* fluorinated m-HfO$_2$(-111) at a coverage of 18.3 F atoms nm⁻², F atom (bonded to C, and to Hf of the surface) of intact adsorbed hexafluorobutadiene, 0.76 nm⁻² coverage: r2SCAN ΔSCF on r2SCAN+rVV10 geometries (remark: not checked against measurements; the surface is metastable, as it has a lower form) shift in fluorine 1s binding energy from that of fluorine bonded to carbon at a distance of 1.35 Å in C$_4$F$_6$ vapour -0.24 eV, initial-state part of the F 1s shift (relative to F bonded to C in gaseous C4F6, 1.35 Å from its heavy neighbour) 1.19 eV, final-state (screening) part of the F 1s shift (relative to F bonded to C in gaseous C4F6, 1.35 Å from its heavy neighbour) -1.43 eV
* buckled-dimer Si$_{0.5}$Ge$_{0.5}$(100)p(2×2) surface without adsorbates, F atom (bonded to Si of the surface; F-surface Si 1.60 Å; one of 2 alike) of reacted ClF3 (split into Cl (on Ge) and 3 × F (on Si)), 0.82 nm⁻² coverage: HSE06 ΔSCF on r2SCAN+rVV10 geometries (remark: not checked against measurements; one random arrangement of the alloy; other products may be lower) F 1s CLS relative to gas-phase ClF$_3$ (F bonded to Cl, averaged over 3 atoms) -2.92 eV